Simulation summary

formula  symmetry  method  remark  formation energy [eV/atom]
ordered InP0.5As0.5  R3m  PBE  -  -0.2
Nb3Mo3AgAl  Pmm2  PET-OMat-S (machine-learned potential)  -  0.1
Sn3ZrPtS7  I4mm  r2SCAN  doubtful: it includes the strain energy of another functional's geometry  -0.5
RuMo  R-3m  MACE-MPA-0 (machine-learned potential)  -  0.1